Q: What does GGA-PBEsol give for fluorite-type SnO2 [Fm-3m]?
A: The ΔE relative to Fd-3m is 0.69 meV atom⁻¹, the DOS within ~0.2 eV of EF is 0.180 states/eV per atom and the average vF is 1.514 10⁵ m/s.